Calculated properties

Formula  Space group  Functional  Result
barium hexahydroxocuprate(II)  #14  r²SCAN  nearest neighbours (O–H) 0.97 Å; nearest neighbours (Cu–O) 1.95 Å; nearest neighbours (Ba–O) 2.66 Å
Ni3 O16 P4 V1  #6  r2SCAN+U  nearest neighbours (P–O) 1.47 Å; nearest neighbours (V–O) 1.77 Å; nearest neighbours (Ni–O) 1.91 Å
Al1 Ba2 Pd1 Zn6  #166  r²SCAN  nearest neighbours (Pd–Zn) 2.46 Å; nearest neighbours (Zn–Al) 2.61 Å; nearest neighbours (Ba–Zn) 3.42 Å
chlorine dioxide  #61  r2SCAN+rVV10  nearest neighbours (Cl–O) 1.47 Å
BaIrGe2  Cmcm  r²SCAN  nearest neighbours (Ir–Ge) 2.55 Å; nearest neighbours (Ba–Ge) 3.33 Å
Ba1 Pt1  #63  r²SCAN  nearest neighbours (Pt–Pt) 2.86 Å; nearest neighbours (Ba–Pt) 3.29 Å
Ni1 O8 Os2 Tl1  #147  r2SCAN+U  nearest neighbours (Os–O) 1.75 Å; nearest neighbours (Ni–O) 2.02 Å; nearest neighbours (Tl–O) 3.07 Å
Al2 La3 Sn4  #12  r²SCAN  nearest neighbours (Al–Sn) 2.72 Å; nearest neighbours (La–Sn) 3.31 Å